Computed values

Crystal	Case	Functional	Shortest intermolecular Fe-O contact [Å]
solid Fe2(C2H4OSe2)(CO)6 (C2H4OSe2 has SMILES [Se-]COC[Se-])	molecular crystal, space group P21, 2 formula units per primitive cell, an ordered model of a disordered crystal	rev-vdW-DF2	3.82